PET-OMAD-S (machine-learned potential) run on Ag2HgGeSe3Te (Cm) finished: mean atomic volume = 27.1 Å³ per atom